{"formula": "porous OSG (SiCOH) with CH3/Si = 2/3 (Si27C18O45H54 cell)", "case": "reaction Si-CH3 + HCl → Si-Cl + CH4 of one molecule with one Si-CH3 bond, at one 1.84 Å bond picked for a low transition state, with the attacked Si bonded to O at 1.62, O at 1.62, O at 1.63 and C at 1.84 Å, and the leaving C to 3 H and 1 Si at angles of 111°, 111° and 112° to the bond", "xc": "r2SCAN+rVV10", "remark": "barely checked against measurements; the glass is a bond-switching model; probably about 0.2 eV too low, to judge by coupled cluster on molecules", "ΔE‡ (relative to the separated gas molecule and glass) [eV]": 1.44, "barrier height from the molecule's lowest-energy configuration adjacent to the bond [eV]": 1.83}